monoclinic Al2Ga2SbAs3 (Cm, monoclinic), (010) plane strained biaxially by +0.75% by GFN1-xTB (tight binding) -> atomic volume 24.1 Å³ per atom